First-principles data

Calculations on CdHg2ZnTe4 [Pmm2, no. 25] with HSE06 yield an average electron effective mass of 0.06 m_e.
With vdW-DF3-opt1, we obtain for BiSbOS2 [Ima2] an average electron effective mass of 0.34 m_e.